{"compound": "alpha-germanium", "system": "Fe_Ge defect, at the measured lattice, charge -2, spin 2, about D2d symmetry, nucleus: Ge with 4 Ge at 2.44 to 2.45 Å, 7.99 Å from the atom with the most spin, mean of 4 alike", "method": "hybrid DFT (HSE06)", "remark": "the isotropic part lacks core polarization", "smallest-magnitude principal value of the ⁷³Ge hyperfine tensor [MHz]": -0.70, "intermediate-magnitude principal value of the ⁷³Ge hyperfine tensor [MHz]": -0.71, "⁷³Ge principal hyperfine coupling constant (largest in magnitude) [MHz]": -0.80}
{"compound": "rutile germanium dioxide", "system": "Ru_Ge defect, charge 0, spin 1, about D2h symmetry, nucleus: Ge with 6 O at 1.86 to 1.92 Å, 2.91 Å from the atom with the most spin, mean of 2 alike", "method": "hybrid DFT (HSE06)", "remark": "the isotropic part lacks core polarization", "smallest-magnitude principal value of the ⁷³Ge hyperfine tensor [MHz]": 2.93, "intermediate-magnitude principal value of the ⁷³Ge hyperfine tensor [MHz]": 3.07, "⁷³Ge principal hyperfine coupling constant (largest in magnitude) [MHz]": 3.23}